low-density non-crystalline InGaZnO4 (mass density 5.24 g/cm³), O atom (bonded to 2 Ga and 1 Zn; 3.58 Å from the defect) at an O vacancy holding two H (charge +2; as one H on metal and a hydroxyl; the missing O was bonded to 2 Ga and 1 Zn; nearest metals Ga at 1.7 Å, Ga at 1.9 Å, In at 4.0 Å, Ga at 4.0 Å and Zn at 4.2 Å) by LAK on r2SCAN geometries (remark: such values missed their lab check; a learned potential made the glass) → NQCC C_Q for ¹⁷O 4.54 MHz